First-principles data

* Mo₄₈N₁₂O₄₀ (amorphous), generated by melt quenching: GGA-PBEsol (remark: a learned potential made the glass) shortest N–N distance 2.54 angstrom, d_min(N–O) 2.36 angstrom, d_min(N–Mo) 1.88 angstrom, shortest O–O distance 2.34 angstrom, d_min(O–Mo) 1.77 angstrom, shortest Mo–Mo distance 2.19 angstrom
* Ru₇₂Ta₁₈N₁₀ (amorphous), generated by melt quenching: GGA-PBEsol (remark: a learned potential made the glass) shortest N–N distance 2.64 angstrom, d_min(N–Ta) 1.95 angstrom, d_min(N–Ru) 1.91 angstrom, shortest Ta–Ta distance 2.83 angstrom, d_min(Ta–Ru) 2.40 angstrom, shortest Ru–Ru distance 2.36 angstrom